dissociative electron attachment to gas-phase TaF<sub>5</sub>(THF) yielding F⁻ and TaF<sub>4</sub>(THF), thf: tetrahydrofuran by B2GP-PLYP-D3(BJ)//ωB97X-D3(BJ) (remark: not checked against measurements) -> thermodynamic threshold energy at 0 K 3.05 eV
ionizing electron–Ir(SiH<sub>3</sub>)(CO)<sub>3</sub> collision in the gas phase that yields the Ir(CO)<sub>3</sub> cation, a neutral SiH<sub>3</sub> fragment and 2 free electrons by CCSD(T)//ωB97X-D3(BJ) (remark: not checked against measurements) -> thermodynamic threshold energy at 0 K 10.79 eV
dissociative electron ionisation of an isolated TaCl<sub>4</sub>Br molecule into TaCl<sub>3</sub>Br⁺, atomic chlorine and 2 outgoing electrons by ωB97M-V//ωB97X-D3(BJ) (remark: not checked against measurements) -> thermodynamic threshold energy at 0 K 10.70 eV
polar dissociation of an isolated SO<sub>2</sub>Br molecule to SO<sub>2</sub>⁺ and Br⁻ by electron impact by B2GP-PLYP-D3(BJ)//ωB97X-D3(BJ) (remark: not checked against measurements) -> thermodynamic threshold energy at 0 K 8.98 eV
polar dissociation of an isolated AlH<sub>2</sub>(NH<sub>3</sub>) molecule to AlH(NH<sub>3</sub>)⁺ and H⁻ by electron impact by ωB97M-V//ωB97X-D3(BJ) (remark: not checked against measurements) -> thermodynamic threshold energy at 0 K 8.19 eV
gas-phase dissociative electron attachment e⁻ + ZrCpF → ZrF⁻ + Cp by r²SCAN-D4//ωB97X-D3(BJ) (remark: not checked against measurements) -> thermodynamic threshold energy at 0 K 3.81 eV
Co(CO)<sub>4</sub>⁻ + Co(CO)<sub>4</sub> channel of DEA to gaseous Co<sub>2</sub>(CO)<sub>8</sub> by r²SCAN-D4//ωB97X-D3(BJ) (remark: not checked against measurements) -> thermodynamic threshold energy at 0 K -1.72 eV
gas-phase dissociative ionization e⁻ + Ru(acac) → Ru + acac⁺ (rearranged) + 2 e⁻, acac: acetylacetonato by B2GP-PLYP-D3(BJ)//ωB97X-D3(BJ) (remark: not checked against measurements; a ground state's spin is unsure; an atom's spin-orbit lowering may be too small) -> thermodynamic threshold energy at 0 K 11.69 eV